rev-vdW-DF2 on r2SCAN+rVV10 geometries gives the reaction Al-O + H2O → Al-OH + H-O of one molecule with one Al-O bond in amorphous phase of Zr₂Al₂O₇ (3 typical bonds, averaged) (remark: the same calculation in r2SCAN+rVV10 missed its lab check on reaction energies; a learned potential made the glass; the search is unsure in glasses with a metal; many such bonds gave no path; at some sites the attacked bond doesn't fully break) a net reaction energy E_rxn (reference: molecule in vacuum and empty glass matrix, negative values favorable) of 0.87 eV.
r2SCAN+rVV10 predicts that α-Al₂O₃(0001) following HF adsorption on the bare surface to θ = 2.9 nm⁻² (1.37 nm² surface cell) has a number of broken back bonds per cell of 0.0.
r2SCAN ΔSCF on r2SCAN+rVV10 geometries gives an O atom (in H3O3Si; bonded to O and Si) of the adsorbed product of the step O-SiH3* + O3 → O-SiH2(OOOH)* (earlier: SiH3(NiPr2) binds at O-H and loses NiPr2 as HNiPr2) on OH-terminated α-cristobalite SiO₂(101) bearing 4.9 single Si–OH groups per square nanometer (surface concentration Γ = 0.61 nm⁻²) (remark: not checked against measurements; the product may have lower forms) an O 1s core-level shift with respect to O bound to another O in gaseous O₃ of -2.93 eV, an initial-state (IS) contribution to the O 1s core-electron binding energy (CEBE) shift from O bound to another O atom in gaseous O₃ of -1.42 eV and a ΔBE_final-state(O 1s) relative to O bonded to O in O₃(g) of -1.51 eV.
transition-state theory on optB88-vdW//r2SCAN+rVV10 gives the reaction N-H* + Hf(NMe2)4 → N-Hf(NMe2)3* + HNMe2 (Hf(NMe2)4 = tetrakis(dimethylamido)hafnium) on a-Si₃N₄ with 4.3 NH₂/nm² and 4.3 NH/nm² (in-plane cell area 1.16 nm², pressure of the gas 10 Pa) (remark: r2SCAN+rVV10 missed its lab check on sticking probabilities; crowded by its periodic images; includes a surface proton's move; its edge-sharing tetrahedra may be unusually reactive; one patch of a glass that a learned potential made; the adsorbed molecule has a nearly broken bond; the slab has a lower form) a log10 of the net turnover frequency in s⁻¹ at 150 °C, neglecting competing reactions of 3.8, a log10 of the net turnover frequency in s⁻¹ at 250 °C, neglecting competing reactions of 2.1, a log10 of the net turnover frequency in s⁻¹ at 350 °C, neglecting competing reactions of 0.8 and a log10 of the net turnover frequency in s⁻¹ at 450 °C, neglecting competing reactions of -0.2.
r2SCAN gives Sc on Ti's site in rutile TiO2 (space group P42/mnm) a nearest-neighbour distance dNN of Sc (neighbour: O), charge +1 of 1.97 Å and a displacement of Sc from the lattice site in charge state +1 of 0.30 Å.
transition-state theory on rev-vdW-DF2//r2SCAN+rVV10 gives the reaction MoCl5 → MoCl4* + Cl* at a full inhibitor layer of butanoic acid (bound by nPrCOOH → C4H7O* + O* + ½ H2; 3.9 per nm²), less one molecule per cell, on Mo(110) (clean surface) (in-plane cell area 1.54 nm², pressure of the gas 10 Pa) (remark: not checked against measurements; other bonds change too; with estimated vibrations) a log10(k_rev/s⁻¹) at 400 °C of 7.8 and a log10 of the reaction probability per surface collision at 400 °C of 0.0.
optB88-vdW//rev-vdW-DF2 gives carbon adatom on Si-terminated PtSi(011) (axes chosen so that b < a < c) (remark: the same calculation in rev-vdW-DF2 missed its lab check) a formation energy referenced to gas-phase CH₄ and H₂ of 3.41 eV.
transition-state theory on optB88-vdW//r2SCAN+rVV10 predicts that the reaction Ru(chd)(CO)3 → Ru(chd)(CO)2* + CO* (Ru(chd)(CO)3 = tricarbonyl(1,3-cyclohexadiene)ruthenium) at a full inhibitor layer of butanal (bound by butanal → C4H7O* + ½ H2; 3.8 per nm²) on Ru(0001) (clean surface) (in-plane cell area 1.57 nm², pressure of the gas 10 Pa) (remark: not checked against measurements; an unconfirmed saddle; with estimated vibrations) has an Arrhenius parameter Ea for the rate constant from the adsorbed state at 250 °C of 1.18 eV, a log k (base 10, k in s⁻¹) for the surface reaction from the adsorbed state at 250 °C of -1.1 and a log10 of the reaction probability per surface collision at 250 °C of -12.0.
LAK on r2SCAN geometries predicts that an O atom (bonded to 2 In and 1 Ga; 3.18 Å from the defect) at an O vacancy (charge +2; the missing O was bonded to 3 In; nearest metals In at 2.3 Å, In at 2.5 Å, In at 3.0 Å, In at 3.2 Å and In at 3.5 Å) in amorphous In-Ga-Zn oxide (In:Ga:Zn = 10:1:1) (remark: such values missed their lab check; a learned potential made the glass) has a ¹⁷O C_Q of 4.74 MHz.
r2SCAN-D4//ωB97X-D3(BJ) predicts that the dissociative attachment process e + IrO₂Br → Br⁻ + IrO₂ in the gas phase (remark: not checked against measurements) has a thermodynamic energy threshold E_thr at 0 K of 0.01 eV.
scalar-relativistic Hartree-Fock gives a single gas-phase pair of neutral Na and Sn atoms (lowest electronic state found, relative to the separated-atom limit) (remark: not checked against measurements) an interaction potential at an internuclear distance of 0.6 Å of 612.2 eV, an interaction potential at an internuclear distance of 0.7 Å of 376.2 eV, an interaction potential at an internuclear distance of 0.8 Å of 244.2 eV, an interaction potential at an internuclear distance of 0.9 Å of 158.1 eV, an interaction potential at an internuclear distance of 1 Å of 99.74 eV and an interaction potential at an internuclear distance of 1.1 Å of 63.63 eV.
rev-vdW-DF2 predicts that CH₃(ads) on the mixed Si–Ti termination of C54-TiSi₂(131) (unit cell edges a < b < c) has a shortest adsorbate-to-substrate C–Si bond distance of 1.93 Å and a longest C-H bond length in the adsorbate of 1.13 Å.
LAK gives YNiSi (space group Pnma) (r2SCAN structure, axes b < a < c) a Sharvin conductance per unit area through the (001) plane of 0.375 ×10¹⁵ S/m², a Sharvin conductance per unit area through the (100) plane of 0.378 ×10¹⁵ S/m², a Sharvin conductance per unit area through the (010) plane of 0.632 ×10¹⁵ S/m², a Sharvin conductance per unit area through the (110) plane of 0.571 ×10¹⁵ S/m², a Sharvin conductance per unit area through the (101) plane of 0.380 ×10¹⁵ S/m² and a Sharvin conductance per unit area through the (011) plane of 0.591 ×10¹⁵ S/m².
r2SCAN+rVV10//rev-vdW-DF2 gives the surface reaction CH₃CH₂C(O)CCHCHCH(ads) + O(ads) → CH₃CH₂C(O)CCHCHC(ads) + OH(ads) on Co(0001) (remark: not checked against measurements; its magnetic state may differ from rev-vdW-DF2's) a ΔE_rxn (species adsorbed separately) of 0.08 eV.
ωB97M-V//ωB97X-D3(BJ) predicts that the gas-phase dissociative electron attachment e⁻ + Pd(acac)2 → Pd(acac)⁻ + acac (acac: acetylacetonato) (remark: not checked against measurements) has a thermodynamic energy threshold E_thr at 0 K of 2.49 eV.
ωB97M-V//ωB97X-D3(BJ) gives the gas-phase protolysis Ir(MeCp)(cod) + HCOOH → Ir(HCOO)(cod) + MeCpH (MeCpH: 1-methylcyclopentadiene, cod: 1,5-cyclooctadiene) (remark: this method missed its lab check on activation energies; part of the path wasn't followed, so the barrier may be higher) an enthalpic barrier at 298 K from infinitely separated reactants along the singlet reaction path of 116.4 kJ/mol.
HSE06 on r2SCAN+rVV10 cells gives the amorphous phase of TiSi₂O₆ (remark: a learned potential made the glass) a calculated E_gap with localized tail states counted of 5.08 eV.
dielectric-dependent r2SCAN hybrid on r2SCAN geometries predicts that the Frank partial of interstitial type in ZnSe (space group F-43m) (Burgers vector 1/3⟨111⟩, line along ⟨110⟩, fault plane (111), lowest core structure found, dipole array with cores 20 Å apart) (remark: the same calculation in HSE06 missed its lab check) has a topmost filled level over both cores, measured from the top of the bulk valence band, at a bulk gap of 2.83 eV of 0.63 eV and a lowest unoccupied level relative to the bulk VBM (over both cores, bulk band gap 2.83 eV) of 2.59 eV.
harmonic transition-state theory on optB88-vdW//rev-vdW-DF2 gives the reaction Ir(CH2CHCHCH2)(Cp)* → Ir(cyclo[CCHCHCHCH])(CH2CHCHCH2)* + H* on Ir(111) (remark: the same calculation in rev-vdW-DF2 missed its lab check on barriers) a log10(kf/s⁻¹) at 200 °C of 8.8, a log10(kf/s⁻¹) at 300 °C of 9.7, a log10(kf/s⁻¹) at 400 °C of 10.3, a log10(k_rev/s⁻¹) at 300 °C, per site at unit coverages of -15.8 and a common logarithm of the reaction probability per molecule striking the surface from the gas at 300 °C of -0.1.
r2SCAN+rVV10 predicts that the reaction Hf-O + HCl → Hf-Cl + H-O of one molecule with one Hf-O bond in amorphous phase of HfO₂ (for cleavage of one 1.92 Å bond chosen for its low transition- and final-state energies, with attack on Hf bound to 7 O and the leaving O bridging 2 Hf at 113°) (remark: this method missed its lab check on reaction energies; a learned potential made the glass; other bonds change too; the search is unsure in glasses with a metal; the molecule falls apart with no barrier; the attacked bond doesn't fully break) has a ΔG_rxn (25 °C, each gas at 1 bar) of -0.07 eV, a ΔG_rxn (400 °C, each gas at 1 bar) of 0.52 eV and a ΔG_rxn (900 °C, each gas at 1 bar) of 1.29 eV.
r2SCAN+rVV10 predicts that anatase TiO2 with 2 Al for Ti and 2 Ta for Ti in 8 formula units (lowest arrangement found, stress-free, space group C222) (remark: not checked against measurements) has a proportion of the valence band edge derived from oxygen states of 0.96 and a CBM Ti fraction of 0.96.
TASK on r2SCAN geometries predicts that Nb-doped β-Ga₂O₃ (C2/m, 2.5% of Ga sites substituted, 9.5×10²⁰ cm⁻³) (ordered array of neutral impurities, 6 nearest-neighbor O, pure host's r2SCAN lattice, local symmetry Cs, spin-orbit coupling neglected) (remark: not checked against measurements; its carriers are neither clearly free nor bound) has a calculated mean energy of the majority-spin Nb d level in the gap (above the valence band edge) of 3.96 eV, a calculated bottom of the majority-spin Nb d level in the gap (above the valence band edge) of 3.95 eV, a calculated top of the majority-spin Nb d level in the gap (above the valence band edge) of 3.97 eV, a filling of the majority-spin Nb d level in the gap of 100 % and a share on Nb of the majority-spin Nb d level in the gap of 81 %.
r2SCAN predicts that the oxygen-containing Σ = 3 (111)[1-10] symmetrical tilt (coherent twin) boundary in face-centred cubic Al (interstitial impurity, 1.21 impurity atoms per nm²) (remark: the solute's site lies off the boundary plane) has a minimum O-Al distance of 1.86 Å and a normal expansion relative to the clean grain boundary of 0.04 Å.
r2SCAN+rVV10 gives Hf₀.₅Zr₀.₅O₂:Ce (Pca2₁, Ce on 6.25% of cation sites) ((001)-oriented film at 0% biaxial strain, single Hf₁₅Zr₁₅Ce₂O₆₄ special quasirandom structure) an effective coordination number of Ce of 6.7, a mean Ce bond length of 2.264 Å, an effective coordination number of Hf of 6.8, a mean Hf bond length of 2.135 Å, an effective coordination number of Zr of 6.7 and a mean Zr bond length of 2.147 Å.